DFT results

DFT (PBEsol) run on N4 Ta3 Ti1 (space group #187) finished: density of states N(E) averaged over approximately EF ± 0.2 eV = 0.452 states/eV per atom
r²SCAN-L run on C2 Hf1 N2 Nb3 (space group #156) finished: density of states N(E) averaged over approximately EF ± 0.2 eV = 0.417 states/eV per atom
HSE06 hybrid DFT run on BaSrPtCl (space group P21/m) finished: density of states N(E) averaged over approximately EF ± 0.2 eV = 0.294 states/eV per atom, shear modulus (VRH average) = 12.77 GPa, polycrystalline Young's modulus (Hill) = 33.77 GPa, Poisson's ratio (Voigt–Reuss–Hill average) = 0.323, polycrystalline longitudinal sound velocity = 2.843 km/s, transverse acoustic velocity vT in polycrystalline form = 1.455 km/s
SCAN run on TiNbAu (space group P4/nmm) finished: density of states N(E) averaged over approximately EF ± 0.2 eV = 0.881 states/eV per atom
DFT (PBEsol) run on Ag1 N1 Ni3 (space group #221) finished: density of states N(E) averaged over approximately EF ± 0.2 eV = 1.042 states/eV per atom, highest spin magnetic moment among all atomic sites = 0.000 Bohr magnetons
r²SCAN+D3(BJ)-ATM+SOC run on Zr2MoAu (space group Fm-3m) finished: density of states N(E) averaged over approximately EF ± 0.2 eV = 0.772 states/eV per atom, average vF = 4.001 10⁵ m/s
AM05 run on Ba1 In1 Pd1 Sn1 (space group #160) finished: density of states N(E) averaged over approximately EF ± 0.2 eV = 0.511 states/eV per atom, average vF = 5.313 10⁵ m/s
rev-vdW-DF2 run on Bi2 Ni1 (space group #12) finished: density of states N(E) averaged over approximately EF ± 0.2 eV = 0.509 states/eV per atom
optB88-vdW run on Ga3 Pt1 Ta2 (space group #166) finished: density of states N(E) averaged over approximately EF ± 0.2 eV = 0.394 states/eV per atom
LDA+SOC run on Hf1 In2 N3 (space group #164) finished: density of states N(E) averaged over approximately EF ± 0.2 eV = 0.303 states/eV per atom
MS1 run on TaNb2N (space group Cmmm) finished: density of states N(E) averaged over approximately EF ± 0.2 eV = 0.579 states/eV per atom, average vF = 4.052 10⁵ m/s
TASK run on Co1 Mo1 Nb2 (space group #123) finished: density of states N(E) averaged over approximately EF ± 0.2 eV = 0.591 states/eV per atom, average vF = 4.105 10⁵ m/s, spin polarization P close to the Fermi level = 39.17 %, highest spin magnetic moment among all atomic sites = 1.760 Bohr magnetons
r²SCAN+D3(BJ) run on Cu2 In1 S4 Si1 (space group #121) finished: density of states N(E) averaged over approximately EF ± 0.2 eV = 0.233 states/eV per atom
HSE06 hybrid DFT run on Ba2 Ga1 O4 (space group #139) finished: density of states N(E) averaged over approximately EF ± 0.2 eV = 0.713 states/eV per atom
r²SCAN+SOC run on Ag1 Bi1 Cl6 K1 (space group #5) (remark: doubtful: the average over energy may be far from the value at the Fermi level itself, and can even change the other way) finished: density of states N(E) averaged over approximately EF ± 0.2 eV = 0.603 states/eV per atom
OFR2 run on VIr2Zn (space group P4/mmm), -1% biaxial strain in the (001) plane finished: density of states N(E) averaged over approximately EF ± 0.2 eV = 0.758 states/eV per atom, average vF = 4.958 10⁵ m/s, strain energy Es = 2.480 meV/atom, mean biaxial stress (tension positive) = -2.528 GPa
mBEEF run on Al2 Fe1 Rh1 (space group #123) finished: density of states N(E) averaged over approximately EF ± 0.2 eV = 0.442 states/eV per atom, average vF = 4.367 10⁵ m/s, spin polarization P close to the Fermi level = -37.39 %, highest spin magnetic moment among all atomic sites = 0.304 Bohr magnetons
r2SCAN meta-GGA run on C2 Ge1 Ti4 Zn1 (space group #187) finished: density of states N(E) averaged over approximately EF ± 0.2 eV = 0.422 states/eV per atom
r2SCAN meta-GGA run on Al1 Ni1 (space group #194) finished: density of states N(E) averaged over approximately EF ± 0.2 eV = 0.336 states/eV per atom, average vF = 7.668 10⁵ m/s
HSE06 hybrid DFT run on Ga3 Mg2 Ru1 (space group #166) finished: density of states N(E) averaged over approximately EF ± 0.2 eV = 0.277 states/eV per atom
DFT-LDA run on Ge2 Pb1 Sn1 Te6 (space group #149), -0.5% (0001) biaxial strain finished: density of states N(E) averaged over approximately EF ± 0.2 eV = 0.368 states/eV per atom, strain energy Es = 0.290 meV/atom, mean biaxial stress (tension positive) = -0.345 GPa
DFT (PBEsol) run on C1 Ga1 V2 (space group #160) finished: density of states N(E) averaged over approximately EF ± 0.2 eV = 0.518 states/eV per atom, average vF = 3.263 10⁵ m/s, shear modulus (VRH average) = 136.5 GPa, polycrystalline Young's modulus (Hill) = 330.2 GPa, C11 = 367.1 GPa, C12 = 82.86 GPa
DFT-LDA run on Ge1 Te3 V1 (space group #148) finished: density of states N(E) averaged over approximately EF ± 0.2 eV = 0.841 states/eV per atom, spin polarization P close to the Fermi level = 95.28 %, highest spin magnetic moment among all atomic sites = 2.423 Bohr magnetons
r2SCAN meta-GGA run on IrCd2 (space group Fm-3m), on the lattice of IrIn2 finished: density of states N(E) averaged over approximately EF ± 0.2 eV = 0.424 states/eV per atom, average vF = 6.183 10⁵ m/s
DFT (PBEsol) run on C4 Si1 Ta1 Ti2 (space group #156), uniaxial strain ∥ [0001]: -1.6% finished: density of states N(E) averaged over approximately EF ± 0.2 eV = 0.274 states/eV per atom, strain energy Es = 1.851 meV/atom, longitudinal stress in uniaxial tension (+) or compression (−) = -2.958 GPa
r2SCAN meta-GGA run on 211 MAX phase Hf2AlC finished: density of states N(E) averaged over approximately EF ± 0.2 eV = 0.271 states/eV per atom
HSE06 hybrid DFT run on Zr6WPt (space group I4/mmm), -2.4% uniaxial strain along [110], other dimensions held finished: density of states N(E) averaged over approximately EF ± 0.2 eV = 0.771 states/eV per atom, strain energy Es = 8.386 meV/atom, longitudinal stress in uniaxial tension (+) or compression (−) = -5.739 GPa
r2SCAN meta-GGA run on Al1 Pd2 Y1 (space group #166) finished: density of states N(E) averaged over approximately EF ± 0.2 eV = 0.502 states/eV per atom, average vF = 6.428 10⁵ m/s, unscreened plasma energy averaged over polarisation directions = 6.288 eV, unscreened plasma energy in the basal plane = 6.965 eV, Drude plasma energy ħω_p along the c axis = 4.645 eV, direction-averaged ρλ = 9.817 10⁻¹⁶ Ω m²
HSE06 hybrid DFT run on Mg4 Ni1 Rh1 (space group #65), under biaxial strain of -3% in the (010) plane, other dimensions fixed finished: density of states N(E) averaged over approximately EF ± 0.2 eV = 0.213 states/eV per atom, strain energy Es = 15.42 meV/atom, mean biaxial stress (tension positive) = -5.334 GPa
vdW-DF-cx run on Ag3 Cu1 Ti2 (space group #187) finished: density of states N(E) averaged over approximately EF ± 0.2 eV = 0.750 states/eV per atom
r2SCAN meta-GGA run on C1 Co1 N2 (space group #194) finished: density of states N(E) averaged over approximately EF ± 0.2 eV = 0.335 states/eV per atom
WC run on Pd2 Ta1 (space group #63), -0.8% (001) biaxial strain finished: density of states N(E) averaged over approximately EF ± 0.2 eV = 0.517 states/eV per atom